Pb$_{2}$AlNbO$_{6}$ (lead aluminum niobium oxide) [Fm$\bar{3}$m, no. 225] by r2SCAN → computed minimum direct energy gap 3.186 eV
ordered Ba$_{0.5}$Sr$_{0.5}$LiSb [P$\bar{3}$m1, no. 164] by GW (G₀W₀@r²SCAN) → computed minimum direct energy gap 1.895 eV
CdSnO2 [Pmm2], at 4 GPa by HISS → computed minimum direct energy gap 1.635 eV, hole effective mass m$_{h}$* harmonically averaged over directions 0.497 mₑ
α-Bi$_{2}$SeO$_{5}$ [Aem2, no. 39], +4.5% biaxial strain in the (010) plane by sX-LDA → computed minimum direct energy gap 4.199 eV
ordered In$_{0.75}$Al$_{0.25}$P$_{0.75}$As$_{0.25}$ [Amm2, no. 38] by HSE06 → computed minimum direct energy gap 1.477 eV
4H-zinc(II) sulfide [P6$_{3}$mc, no. 186], +1% uniaxial strain along [0001] by HSE06@PBE → computed minimum direct energy gap 3.374 eV [experiment: unstrained ZnS (4H, P63mc): band gap 3.85 eV]
Hf2Sn3S6Se4 [P3m1], at 2 GPa by LDA → computed minimum direct energy gap 1.074 eV
ZnTiO$_{3}$ (zinc metatitanate) [R$\bar{3}$, no. 148] by evGW@r²SCAN → computed minimum direct energy gap 5.505 eV [experiment: ZnTiO3 (r-ZnTiO3, R-3): optical gap 3.28 eV (assigned to this phase in a multiphase sol-gel powder, DR UV-vis)]
CS$_{14}$ [R$\bar{3}$m, no. 166] by DD-r²SCANH → computed minimum direct energy gap 4.323 eV
ScSeF [Pmmn, no. 59] by DSH → computed minimum direct energy gap 3.237 eV
C$_{3}$H$_{8}$ClNO$_{4}$ [P2$_{1}$/c, no. 14], at 4 GPa by SCAN+rVV10 → computed minimum direct energy gap 7.011 eV
Sn$_{2}$Al$_{2}$AgLiSe$_{8}$ [Imm2, no. 44] by evGW0@PBEsol → computed minimum direct energy gap 0.708 eV, median ħω of optical transitions 5.089 eV
Cd$_{3}$Be$_{2}$SSe$_{4}$ [I$\bar{4}$m2, no. 119], +3% biaxial strain in the (001) plane, other dimensions held by PBEsol → computed minimum direct energy gap 0.909 eV
KYbO$_{2}$ (potassium ytterbium oxide) [R$\bar{3}$m, no. 166], on the lattice of RbYbO2 by DD-RSH-CAM (remark: 4f levels left out) → computed minimum direct energy gap 6.566 eV
CSi$_{5}$ [R32, no. 155], +1% biaxial strain in the (0001) plane by PBEsol0 → computed minimum direct energy gap 2.374 eV
CdCaOS [P6$_{3}$mc, no. 186], +0.5% uniaxial strain along [0001] by PBEsol → computed minimum direct energy gap 1.639 eV
cubic double perovskite strontium aluminum tantalate, +1% uniaxial strain along [110] by TPSSh → computed minimum direct energy gap 4.540 eV, median ħω of optical transitions 10.32 eV
Ca3AlN3 [Cmcm], on the lattice of Ca3MnN3 by HSE06 → computed minimum direct energy gap 1.444 eV
As2O3 [P63mc] by M08-HX → computed minimum direct energy gap 5.617 eV [experiment: As2O3 (monoclinic, P21/c): band gap 4.0 eV]
Sr2GeO2Te2 [C2/m], at 1.5 GPa by HSE06 → computed minimum direct energy gap 1.484 eV
BTe$_{3}$O$_{3}$F$_{15}$ [P6$_{3}$/m, no. 176], -3% biaxial strain in the (0001) plane by r2SCAN → computed minimum direct energy gap 5.319 eV
ZnPb$_{4}$S$_{5}$ (zinc lead sulfide) [R$\bar{3}$m, no. 166] by r2SCAN → computed minimum direct energy gap 0.748 eV
Pt$_{2}$TiS$_{3}$Se$_{3}$ [P3m1, no. 156] by HSEsol → computed minimum direct energy gap 0.897 eV
ordered Sn$_{0.25}$Si$_{0.75}$SbS [P1, no. 1], on the lattice of SnSi3As4S4 by HSE06+D3(BJ) → computed minimum direct energy gap 0.992 eV